Computed values

formula, space group, functional, remark, surface energy [J/m2]
Lu2Sc4SiS5(131) surface, "C2/m, monoclinic", r2SCAN meta-GGA, -, 0.72
AgCu2VSe4(111) surface, "P-42m, tetragonal", r2SCAN meta-GGA, may be polar, 0.54
Mg4HgCd2ZnSb16(110) surface, "P1, triclinic", r²SCAN+rVV10, -, 0.38
AuHg2(310) surface, "I4/mcm, tetragonal", r2SCAN meta-GGA, -, 0.38